{"compound": "Ag3Au3O4", "space_group": "R-3m, No. 166", "method": "GGA-PBEsol", "N(E) within ~0.4 eV of E_F [states/eV per atom]": 0.483, "Voigt–Reuss–Hill shear modulus [GPa]": 11.85, "E_VRH [GPa]": 33.37, "C11 [GPa]": 85.30, "C12 [GPa]": 65.16, "C13 [GPa]": 41.38}
{"compound": "CuPt-ordered GaAlAs2", "method": "GGA-PBEsol", "E_f [eV atom⁻¹]": -0.4}
{"compound": "InGa3As3P", "space_group": "Pm, No. 6", "method": "HSE06 hybrid DFT", "calculated lowest direct bandgap [eV]": 1.245}
{"compound": "KRbAl2Te4", "space_group": "P2/m, No. 10", "method": "HSE06 hybrid DFT", "calculated lowest direct bandgap [eV]": 2.686}
{"compound": "Ru4NiAl5", "space_group": "P4/mmm, No. 123", "method": "PET-OMat-S (machine-learned potential)", "E_f [eV atom⁻¹]": -0.7}
{"compound": "RbS3Br", "space_group": "R3m", "method": "PBEsol+D3(BJ)", "remark": "doubtful: it includes the strain energy of another functional's geometry", "E_f [eV atom⁻¹]": -0.5}
{"compound": "Ag3VSSe3", "space_group": "R3m, No. 160", "method": "PBEsol+U", "hole effective mass m_h* harmonically averaged over directions [mₑ]": 0.654}
{"compound": "Nb2VZn", "space_group": "P4/mmm", "method": "r²SCAN+rVV10", "volume per atom [Å3/atom]": 16}